Calculated properties

r²SCAN predicts that orthorhombic Mg3VO4 (Cmm2, no. 35) has a density of 4.14 g/cc, a decomposition energy ΔEd (compound minus competing phases) of 13 meV per atom and an E_coh of 5.43 eV per atom.
r²SCAN predicts that Mn4Si3 (I-43d) has a density of 5.41 g/cc, a decomposition energy ΔEd (compound minus competing phases) of 198 meV per atom, an E_coh of 4.01 eV per atom and a density of states at the Fermi energy of 0.51 per eV per atom.
r²SCAN+U predicts that orthorhombic SrZnNiO3 (Pmmm, no. 47) has a density of 5.95 g/cc and a decomposition energy ΔEd (compound minus competing phases) of 61 meV per atom.
r²SCAN+rVV10 gives monoclinic IrTeF7 (P2_1, no. 4) a density of 6.05 g/cc, a decomposition energy ΔEd (compound minus competing phases) of 32 meV per atom and an E_coh of 3.74 eV per atom.